At the r²SCAN+rVV10 level, the reaction Zn-O + H2S → Zn-SH + H-O of one molecule with one Zn-O bond in InGaZnO₄ (amorphous) (at one 1.92 Å bond picked as typical, with the attacked Zn bonded to 4 O, and the leaving O to 1 Ga, 1 Zn and 1 In at angles of 110° and 113° to the bond, with the molecule beside it, before it reacts) (remark: a learned potential made the glass; other bonds change too) shows an interatomic distance from the attacked Zn center to the leaving-group O of 2.00 angstrom, a distance from the molecule-derived S to the attacked Zn site of 2.22 angstrom, a S(molecule)–H(transferred) distance of 1.34 angstrom and an O(leaving)–H(transferred) distance of 2.61 angstrom.